Calculated properties

| Formula | Symmetry | Case | Method | Remark | Result |
|---|---|---|---|---|---|
| amorphous InGaZnO_x (In/Ga/Zn molar ratio 1/3/2) | - | O atom (bonded to 2 Ga and 1 Zn at 1.82 to 2.00 Å) (the lower in coupling of 2 such), sample 1, generated by quenching, no defect introduced | r2SCAN with semicore states | such values missed their lab check; a learned potential made the glass | NQCC C_Q for ¹⁷O 4.37 MHz |
| InP | F-43m | in shear on (111) along [-1-12], other stresses relaxed | r2SCAN | - | ΔV/V0 at shear strain γ = 21% -0.9 %; ΔV/V0 at shear strain γ = 24.5% -1.1 %; ΔV/V0 at shear strain γ = 28% -1.4 % |
| superlattice of alternating rutile TiO2 and HfO2 layers in the (001) orientation | - | 1 and 1 cation planes in turn, stress-free, space group Cmm2, the ideal rutile cell's axes a ≤ b | LDA | not checked against measurements; undoped rutile TiO2 comes out much too soft | average polar displacement of Ti along a 0.000 Å; mean Ti polar displacement along the b axis 0.000 Å; average Ti polar off-centering along c 0.195 Å |
| CaCu5-type LaCu5 | - | crystal structure from r2SCAN | r2SCAN with spin–orbit coupling + Boltzmann transport with a constant mean free path | not checked against measurements | Δρ⊥/ρ0 (orbital, averaged over three axes, Bλ = 100 T·nm) 2.1 %; Δρ⊥/ρ0 (orbital, averaged over three axes, Bλ = 1000 T·nm) 52 %; longitudinal orbital MR (three-axis average, field × mean free path = 100 T nm) 0.88 %; longitudinal orbital MR (three-axis average, field × mean free path = 1000 T nm) 16 % |
| the reaction cyclo[CH(SiCl2)CHCHCHCH]* → cyclo[CH(SiCl)CHCHCHCH]* + Cl* on Ni-terminated δ-Ni2Si(100) (axes b < a < c) | - | - | harmonic transition-state theory on RPBE//rev-vdW-DF2 | - | 200 °C forward rate constant, log10(k/s⁻¹) 9.5; 300 °C forward rate constant, log10(k/s⁻¹) 10.1; 400 °C forward rate constant, log10(k/s⁻¹) 10.5; lg(k_rev/s⁻¹) at 300 °C, site-normalised, unit coverages 9.5 |
| gas-phase ligand-exchange reaction MoO2I2 + AlCl3 → MoO2ClI + AlCl2I | - | - | PW6B95-D3(BJ)//ωB97X-D3(BJ) | not checked against measurements | enthalpy of reaction at 298 K 14.3 kJ/mol |
| cubic Cu | Fm-3m | freestanding NW (wire axis ∥ [111], D = 0.57 nm), 14 atoms per period | RPBE on rescaled r2SCAN geometries | - | electronic density of states at the Fermi energy, N(EF) 0.432 states/(eV atom) |
| NbPtGe | Pnma | r2SCAN structure, axes b < a < c | PBEsol | - | specific Sharvin conductance, (001) plane 0.391 ×10¹⁵ S/m²; specific Sharvin conductance, (100) plane 0.365 ×10¹⁵ S/m²; specific Sharvin conductance, (010) plane 0.367 ×10¹⁵ S/m²; specific Sharvin conductance, (110) plane 0.363 ×10¹⁵ S/m²; specific Sharvin conductance, (101) plane 0.380 ×10¹⁵ S/m²; specific Sharvin conductance, (011) plane 0.363 ×10¹⁵ S/m² |
| wurtzite-structure Al0.75Sc0.25N containing 8.33 at.% zinc and 8.33 at.% silicon relative to total cations | - | cell and ions relaxed to zero stress, one Al28Sc12Si4Zn4N48 SQS cell, single ferroelectric domain | r2SCAN+rVV10 | not checked against measurements | elastic constant C11 322 GPa; elastic constant C12 148 GPa; elastic constant C13 127 GPa; elastic constant C33 256 GPa; elastic constant C44 99 GPa |
| C2H6/Si(100)-p(2×2), clean surface with buckled dimers | - | molecular adsorption, coverage 0.85 nm⁻² | rev-vdW-DF2//r2SCAN+rVV10 | the same calculation in r2SCAN+rVV10 missed its lab check | adsorption energy (negative if bound) -0.28 eV |
| Zr-doped 180° (010) domain wall (Zr on the Hf site) in the polar orthorhombic Pca2_1 phase of Hf0.5Zr0.5O2 | - | with the tetragonal pattern kept and the polar layers in register, cations ordered in planes that alternate along c, at -2% biaxial strain across the polar axis, charge 0, defect at (0, 0, 0) of the non-polar parent's cell, one defect per 53 Å² of wall | r2SCAN on r2SCAN+rVV10 geometries | not checked against measurements | E_bind (defect–wall, positive when attractive) 0.072 eV; magnitude of ΔE between the domains on either side of the wall 0.001 eV |
| Ru self-adatom on Ru(0001) with 25 at.% Mo in the outermost layer | - | - | r2SCAN+rVV10 | not checked against measurements; the added element's arrangement is assumed | hopping barrier along the easiest diffusion direction 0.470 eV |
| germanium (100) surface, initially bare with p(2×2) buckled dimers, with 3.1 × 10¹⁴ Br atoms/cm² adsorbed | - | removal of one surface atom as GeBr2(g), A = 1.28 nm² per surface cell | rev-vdW-DF2//r2SCAN+rVV10 | not checked against measurements; an upper bound | energy cost of removal at the easiest site found, with any ligands abstracted from the surface 2.91 eV |
| 4H-SiC | - | vacant carbon site, C_k site, net magnetic moment 0 μB when the charge is 0 and 1 μB when it is -1 | r2SCAN | a lower electronic state was found; one charge is never the lowest (negative U); the carrier changes its orbital on the way; such barriers missed their lab check, and real ones can be far lower | activation barrier for capture of an electron at charge 0, Marcus model 0.03 eV; ΔEb for h⁺ capture (Marcus), initial charge state -1 1.11 eV |
| η-AuSn4 | Ccce | structure optimized with r2SCAN, axes chosen so that b > a > c | r2SCAN | - | specific Sharvin conductance, (001) plane 0.495 ×10¹⁵ S/m²; specific Sharvin conductance, (100) plane 0.550 ×10¹⁵ S/m²; specific Sharvin conductance, (010) plane 0.499 ×10¹⁵ S/m²; specific Sharvin conductance, (110) plane 0.554 ×10¹⁵ S/m²; specific Sharvin conductance, (101) plane 0.524 ×10¹⁵ S/m²; specific Sharvin conductance, (011) plane 0.507 ×10¹⁵ S/m² |
| aqueous reaction with reactants Si(CH3)3(OSiH3) and NH2OH and products Si(CH3)3(ONH2) and SiH3(OH) | - | undissociated solutes at 1 mol L⁻¹ in pure water, no explicit solvent molecules | r2SCAN-D4/SMD//B3LYP-D4 | checked against only a few measurements | Gibbs free energy of reaction at 25 °C 17.5 kJ/mol |
| Rb + Tc system (two neutral atoms in free space) | - | unrestricted formalism, lowest electronic state obtained | scalar-relativistic r2SCAN | - | net number of unpaired electrons at 0.4 Å 2; net number of unpaired electrons at 0.45 Å 0.00; net number of unpaired electrons at 0.5 Å 0.00; net number of unpaired electrons at 0.6 Å 0.00; net number of unpaired electrons at 0.7 Å 0.00; net number of unpaired electrons at 0.8 Å 0.00 |
| beta-Si3N4 | P63/m | P on Si's site next to a vacancy of N, charge +2, on the N site with 3 Si at 1.73 to 1.74 Å, atom: N with 1 P at 1.72 Å and 2 Si at 1.77 to 1.80 Å, 1.7 Å from the defect | r2SCAN | the vacancy's electrons may be shared out unevenly | ground-state Bader charge of N -2.19 e; change in N Bader charge relative to the perfect crystal 0.12 e |
| CrB-type ZrSi | - | - | PBEsol | not checked against measurements | square of the intraband plasma energy along the a axis 11.5 eV²; b-axis Drude plasma energy squared 12.9 eV²; ħ²ω_p² (Drude, E ∥ c) 15.4 eV² |
| gaseous MgCl(OiPr) | - | name: chloro(isopropoxo)magnesium | ωB97M-V without VV10//ωB97X-D3(BJ) | not checked against measurements | orientationally averaged static electronic polarizability 11.6 Å³ |
| Rh + Pd system (two neutral atoms in free space) | - | lowest state found, E(AB) − E(A) − E(B) | scalar-relativistic Hartree-Fock | not checked against measurements | interaction energy at a separation of 1.4 Å 34.66 eV; interaction energy at a separation of 1.5 Å 22.98 eV; interaction energy at a separation of 1.6 Å 15.30 eV; interaction energy at a separation of 1.8 Å 6.655 eV; interaction energy at a separation of 2 Å 3.047 eV; interaction energy at a separation of 2.2 Å 1.102 eV |
| dissociation of adsorbed MoOCl2 into adsorbed MoCl2 and O on Mo(111) | - | - | rev-vdW-DF2 | this method missed its lab check | transition-state energy relative to the adsorbed reactant 0.66 eV |
| amorphous SiO2 with a surface F coverage of 4.1 nm⁻² | - | etch step (*O)2SiF2 + CF4(g) → (*O)SiF3 + *OCF3 (CF4 breaking the Si-O back bond), Si center, neighbors before reaction F (1.56 Å), F (1.58 Å), O (1.60 Å) and O (1.61 Å), scission of the 1.61 Å bond, 1.45 nm² cell | rev-vdW-DF2//r2SCAN+rVV10 | not checked against measurements; one patch of a glass that a learned potential made; one site of one small amorphous model; the surface is metastable, as it has a lower form | E_ads = E(surface + reactant) − E(surface) − E(reactant) -0.25 eV; energy change on forming the product from the separated reactants 0.16 eV |
| cubic RuAl | Pm-3m | freestanding 0.63-nm-thick (110)-oriented thin film, thickness: 3 atomic layers, top-side adsorbate: ordered Cl at 7.9 atoms/nm², temperature: 300 K, transport direction: [001] | PBEsol on rescaled r2SCAN geometries | not checked against measurements; functionals differ widely on its moments; the adsorbed atoms are so close that they probably repel and overlap | ballistic conductance per unit width G/W 7.80 G₀/nm; G_ballistic/A 0.958 ×10¹⁵ S/m²; ballistic conductance per area normalized to the bulk value 0.748; CRTA conductivity divided by the bulk value at identical τ 0.566; G_bal/G_bal,clean along the same crystal direction 0.883 |